Calculated properties

Task: estimate the N12-SX result for a two-dimensional (2D) nanosheet of BrClZr (#160) (N = 2 layers).
Answer: computed band gap 1.08 eV

Task: estimate the MACE-MPA-0 (machine-learned potential) result for a (11-20)-oriented AgInSe2 surface (#160) (film thickness 6.5 Å).
Answer: surface energy γ 0.23 J/m^2

Task: estimate the PBEsol result for a neutral sulfur-site vacancy (VS) in Pd3S2Sb2 (#199) (pure-element reservoirs, 28-atom supercell).
Answer: ΔEf 1.22 eV

Q: What does vdW-DF3-opt2 give for calcium incorporated on the magnesium sublattice (CaMg) in Cu3Mg2Ni (#166) (1/8 substitution) (remark: doubtful: it includes the strain energy of another functional's geometry)?
A: The substitution energy is -0.17 eV.

Q: What does rVV10 give for a two-dimensional (2D) nanosheet of SeTa2 (#129) (N = 2 layers)?
A: The vacuum work function is 3.82 eV.

Q: What does r2SCAN+SOC give for BaGa2Pt (#166)?
A: The volume is 24.1 Å³/atom.

Q: What does HSE06 give for ScInCrO6 (Fmm2)?
A: The computed band gap is 2.97 eV.

Q: What does HSE06 give for nickel incorporated on the cobalt sublattice (NiCo) in CoO4P (#62) (25% Ni substitution) (remark: not the ground state)?
A: The unit-cell parameter a is 9.566 Å, the lattice parameter b is 5.798 Å, the cell parameter along the c axis is 4.773 Å, the doped-site bond distance d_avg, averaged over the 6 nearest neighbours is 2.002 Å and the relative change in volume per atom is -2.832 %.

Q: What does r2SCAN+D3(BJ) give for a neutral iridium-site vacancy (VIr) (4-fold site) in AgGa4Ir3Sr2 (#115) (30-atom supercell)?
A: The average DOS within approximately ±0.4 eV of the Fermi level is 0.486 states/eV per atom.

Task: estimate the r²SCAN result for Nb14RhW (#65).
Answer: unit-cell parameter a 6.515 Å, lattice parameter b 9.327 Å and cell parameter along the c axis 9.222 Å

Q: What does PBEsol give for zirconium incorporated on the titanium sublattice (ZrTi) in C3GaNb2Ti2 (#194) (8.33% Zr substitution)?
A: The average DOS within approximately ±0.4 eV of the Fermi level is 0.451 states/eV per atom.

Task: estimate the HSE06 result for Sb substituting for P in NiAs-type AlP (P63/mmc) (1 in 18) (remark: doubtful: it includes the strain energy of another functional's geometry).
Answer: substitution energy 1.53 eV

Task: estimate the r2SCAN+D3(BJ) result for a (110)-oriented Cu2MgSc surface (#225) (film thickness 6.7 Å).
Answer: average DOS within approximately ±0.2 eV of the Fermi level 0.624 states/eV per atom

Task: estimate the r²SCAN result for Bi2Sb2Sc5Te (#12).
Answer: crystallographic density Dx 6.426 g/cm^3, average distance from each atom to its closest neighbor 2.937 Å, unit-cell parameter a 13.28 Å, lattice parameter b 5.940 Å, cell parameter along the c axis 9.387 Å and lattice angle β of the conventional cell 135.0 degrees

Q: What does HISS+SOC give for a (010)-oriented CdClO2Sb surface (#11) (film thickness 8.0 Å)?
A: The computed lowest direct band-gap energy E_dir is 3.955 eV.

Task: estimate the HSE06 result for arsenic incorporated on the sulfur sublattice (AsS) (site 4 of 4) in a sheet of ordered W0.2Mo0.8S0.8Se1.2 (25% As substitution) (remark: doubtful: the k-mesh, or the interpolation on it, may be too coarse).
Answer: computed largest energy gap near the Fermi level 1.185 eV, computed HOMO-LUMO gap 0.000 eV and net μ_spin per cell 0.000 μB